Simulation summary

compound, case, theory, remark, piezoelectric constant e31 [C/m²], piezoelectric constant e32 [C/m²], piezoelectric constant e15 [C/m²], piezoelectric constant e24 [C/m²]
"silver-doped Hf₀.₅Zr₀.₅O₂ in the polar Pca2_1 phase, Ag on 6.25% of cation sites with compensating V_O on 4.69% of O sites", "stress-free, one Hf₁₅Zr₁₅Ag₂O₆₁ SQS, monodomain, 1 = long axis, 3 = polarization direction with fluorite as the nonpolar reference", r²SCAN, not checked against measurements, 0.22, -1.38, 0.22, 0.85
polar orthorhombic HfO₂ (space group Pca2_1) with 9.38% of the cations replaced by Sc and 9.38% by V, "stress-free, one Hf₂₆Sc₃V₃O₆₄ SQS, monodomain, 1 = long axis, 3 = polarization direction with fluorite as the nonpolar reference", DFT-LDA, not checked against measurements, -1.51, -1.23, -0.79, 0.62